Q: What does HSE06 on r2SCAN+rVV10 geometries give for Zn:ZrO2 in the antipolar Pbca phase, 3.12 cation% Zn, with compensating V_O on 1.56% of O sites (polar-phase (111) in-plane lattice, ε∥ = -2%, this phase in its lowest-energy epitaxial orientation, single quasirandom Zr31ZnO63 supercell) (remark: not checked against measurements)?
A: The energy relative to the polar Pca21 film is -11.5 meV per formula unit.

Q: What does r2SCAN+rVV10 give for Al:ZrO2 in the antipolar Pbca phase, 12.5 cation% Al, with compensating V_O on 3.12% of O sites (polar-phase (111) in-plane lattice, ε∥ = 0%, this phase in its lowest-energy epitaxial orientation, single quasirandom Zr28Al4O62 supercell) (remark: not checked against measurements; the polar phase is strongly distorted)?
A: The energy relative to the polar Pca21 film is 34.7 meV per formula unit.

Q: What does HSE06 on r2SCAN+rVV10 geometries give for tetragonal (P42/nmc) Hf0.5Zr0.5O2:Er with Er at a cation-site fraction of 6.25% and compensating V_O at an O-site fraction of 1.56% (polar-phase (111) in-plane lattice, ε∥ = +2%, this phase in its lowest-energy epitaxial orientation, single quasirandom Hf15Zr15Er2O63 supercell) (remark: the same calculation in r2SCAN+rVV10 missed its lab check; the tetragonal cell is distorted, and is tetragonal only on average)?
A: The energy relative to the polar Pca21 film is 11.5 meV per formula unit.

Q: What does r2SCAN+rVV10 give for monoclinic (P21/c) Hf0.5Zr0.5O2 with Ti on 12.5% of the cation sites (clamped to the polar phase's (111) plane at +2% biaxial strain, in its own lowest orientation, one quasi-random Hf14Zr14Ti4O64 cell) (remark: not checked against measurements)?
A: The energy relative to the polar Pca21 film is -13.8 meV per formula unit.

Task: estimate the DFT (LDA) result for ZrO2:Be (Pca2₁, 3.12% cation-site substitution, 1.56% of O sites vacant for charge balance) (polar-phase (001) in-plane lattice, ε∥ = -2%, this phase in its lowest-energy epitaxial orientation, single quasirandom Zr31BeO63 supercell) (remark: not checked against measurements).
Answer: energy relative to the polar Pca21 film -23.8 meV per formula unit

Q: What does HSE06 on r2SCAN+rVV10 geometries give for tetragonal (P42/nmc) HfO2:Y with Y at a cation-site fraction of 6.25% and compensating V_O at an O-site fraction of 1.56% (polar-phase (001) in-plane lattice, ε∥ = 0%, this phase in its lowest-energy epitaxial orientation, single quasirandom Hf30Y2O63 supercell) (remark: the same calculation in r2SCAN+rVV10 missed its lab check; the tetragonal cell is distorted, and is tetragonal only on average)?
A: The energy relative to the polar Pca21 film is 40.2 meV per formula unit.

Task: estimate the r2SCAN+rVV10 result for polar orthorhombic (Pca21) Hf0.5Zr0.5O2 with Sc on 12.5% of the cation sites and compensating vacancies on 3.12% of the O sites (clamped to the polar phase's (001) plane at +2% biaxial strain, in its own lowest orientation, one quasi-random Hf14Zr14Sc4O62 cell) (remark: not checked against measurements).
Answer: energy relative to the polar Pca21 film -14.7 meV per formula unit

Q: What does HSE06 on r2SCAN+rVV10 geometries give for the P21/c monoclinic phase of HfO2 with Ti dopants occupying 12.5% of cation sites (polar-phase (111) in-plane lattice, ε∥ = -2%, this phase in its lowest-energy epitaxial orientation, single quasirandom Hf28Ti4O64 supercell) (remark: not checked against measurements; the monoclinic phase is strongly distorted)?
A: The energy relative to the polar Pca21 film is -44.5 meV per formula unit.

Q: What does HSE06 on r2SCAN+rVV10 geometries give for Gd:HfO2 in the antipolar Pbca phase, 6.25 cation% Gd, with compensating V_O on 1.56% of O sites (polar-phase (111) in-plane lattice, ε∥ = +3%, this phase in its lowest-energy epitaxial orientation, single quasirandom Hf30Gd2O63 supercell) (remark: not checked against measurements)?
A: The energy relative to the polar Pca21 film is -2.4 meV per formula unit.

Q: What does r2SCAN+rVV10 give for tetragonal (P42/nmc) Hf0.5Zr0.5O2:Sr with Sr at a cation-site fraction of 6.25% and compensating V_O at an O-site fraction of 3.12% (polar-phase (111) in-plane lattice, ε∥ = -2%, this phase in its lowest-energy epitaxial orientation, single quasirandom Hf15Zr15Sr2O62 supercell) (remark: this method missed its lab check; the tetragonal cell is distorted, and is tetragonal only on average)?
A: The energy relative to the polar Pca21 film is -37.0 meV per formula unit.

Q: What does DFT (r2SCAN) give for the non-polar Pbcn phase of HfO2 with 6.25% of the cations replaced by La and 6.25% by Nb (polar-phase (001) in-plane lattice, ε∥ = 0%, this phase in its lowest-energy epitaxial orientation, single quasirandom Hf28La2Nb2O64 supercell) (remark: not checked against measurements)?
A: The energy relative to the polar Pca21 film is 29.1 meV per formula unit.

Task: estimate the HSE06 on r2SCAN+rVV10 geometries result for Ce-doped polar orthorhombic ZrO2 (Pca2₁) with Ce on 12.5% of cation sites (polar-phase (111) in-plane lattice, ε∥ = -2%, this phase in its lowest-energy epitaxial orientation, single quasirandom Zr28Ce4O64 supercell) (remark: not checked against measurements).
Answer: energy relative to the polar Pca21 film -0.4 meV per formula unit

Task: estimate the HSE06 on r2SCAN+rVV10 geometries result for Mg-doped monoclinic HfO2 (P21/c) with Mg on 6.25% of cation sites and charge-compensating vacancies on 3.12% of O sites (polar-phase (111) in-plane lattice, ε∥ = -2%, this phase in its lowest-energy epitaxial orientation, single quasirandom Hf30Mg2O62 supercell) (remark: not checked against measurements; the monoclinic phase is strongly distorted).
Answer: energy relative to the polar Pca21 film -31.4 meV per formula unit

Q: What does HSE06 on r2SCAN+rVV10 geometries give for HfO2:Er (Pca2₁, 6.25% cation-site substitution, 1.56% of O sites vacant for charge balance) (polar-phase (001) in-plane lattice, ε∥ = 0%, this phase in its lowest-energy epitaxial orientation, single quasirandom Hf30Er2O63 supercell) (remark: not checked against measurements)?
A: The energy relative to the polar Pca21 film is 0.0 meV per formula unit.

Q: What does DFT (r2SCAN) give for monoclinic (P21/c) HfO2 with Ti on 6.25% of the cation sites (clamped to the polar phase's (111) plane at -2% biaxial strain, in its own lowest orientation, one quasi-random Hf30Ti2O64 cell) (remark: not checked against measurements; the monoclinic phase is strongly distorted)?
A: The energy relative to the polar Pca21 film is -22.1 meV per formula unit.

Task: estimate the r2SCAN+rVV10 result for Zn-doped monoclinic Hf0.5Zr0.5O2 (P21/c) with Zn on 3.12% of cation sites and charge-compensating vacancies on 1.56% of O sites (polar-phase (111) in-plane lattice, ε∥ = 0%, this phase in its lowest-energy epitaxial orientation, single quasirandom Zr16Hf15ZnO63 supercell) (remark: not checked against measurements; the monoclinic phase is strongly distorted).
Answer: energy relative to the polar Pca21 film 45.2 meV per formula unit